Calculated properties

HSE06 gives ordered AlAs₀.₅Sb₀.₅ (space group P4̄m2, #115) (remark: without LO-TO splitting) a top optical phonon of 367 cm-1.

BEEF-vdW predicts that Al1 Ge1 Sb1 Se1 (space group P3m1, #156) has a theoretical smallest direct gap of 0.619 eV.

LDA+SOC gives η-Hf3N2 (space group R-3m) (at 4.5 GPa) a density of states within about 0.2 eV of the Fermi level of 0.344 states/eV per atom.

PET-OMat-S (machine-learned potential) predicts that ordered ScRhTe₀.₂₅S₀.₇₅ (space group P4̄3m, #215) has a volume of 18.4 Å³/atom.